DFT results

We ran PBEsol on the (010) surface plane of Fe1 N2 in Pnnm (9.1 Å thick layer) and found that its surface energy is 1.47 J/m2.
We ran HSE06 on the (11-20) surface plane of C2 Ta1 W1 in P-6m2 (7.4 Å thick layer) (remark: doubtful: it includes the strain energy of another functional's geometry) and found that its surface energy is 3.36 J/m2.
When the (100) surface plane of Mo1 Ni5 in Cmmm (5.3 Å thick layer) is calculated with r2SCAN, the surface energy is 2.72 J/m2.
When the (100) surface plane of F2 O1 Pb2 in P42/nmc (8.2 Å thick layer) is calculated with SevenNet-0 (machine-learned potential), the surface energy is 0.23 J/m2.
We ran PET-OMAD-S (machine-learned potential) on the (11-20) surface of Sr3Bi2 in P-3m1 (14.1 Å film) and found that its surface energy is 0.47 J/m2.
When the (001) surface plane of Cu1 O8 P2 Sr2 in C2/m (6.3 Å thick layer) is calculated with HSE06 (remark: not the ground state), the surface energy is 0.37 J/m2.
We ran N12 on the (001) surface plane of Fe2 Ni1 Se4 in C2/m (15.6 Å thick layer) (remark: doubtful: it includes the strain energy of another functional's geometry) and found that its surface energy is 1.24 J/m2.
When the (001) surface plane of Cu6 Ni1 Pt5 in Immm (17.1 Å thick layer) is calculated with PET-OMat-S (machine-learned potential), the surface energy is 1.71 J/m2.